Simulation summary

Calculations on a surface W atom (bonded to 10 W, and to Cl and Al of the adsorbate; 0.1 Å above the adsorbate-free surface's top heavy atom) beside the adsorbed product of the step AlCl3 → AlCl2* + Cl* on adsorbate-free W(110) (0.88 nm⁻² coverage) with r²SCAN+rVV10 (remark: the product may have lower forms) yield a smallest bonded W–W distance of 2.74 Å, a max. W-W bond distance of 3.21 Å, a bond length between surface W and adsorbate Cl of 2.55 Å and a bond length between surface W and adsorbate Al of 2.88 Å.